Task: estimate the r2SCAN on HSE06 geometries result for a pair made of nitrogen at the oxygen position and nitrogen at the oxygen position (NO–NO) in monoclinic ZrO2 (charge +2, spin 1, on the O site with 3 Zr at a mean 2.09 Å and the O site with 3 Zr at a mean 2.09 Å, about C1 symmetry, nucleus: O with 3 Zr at 2.04 to 2.14 Å, 3.29 Å from the atom with the most spin) (remark: the ground state is unsure).
Answer: CQ(¹⁷O) -0.53 MHz and spin density integrated over the atom's Voronoi cell 0.024 electrons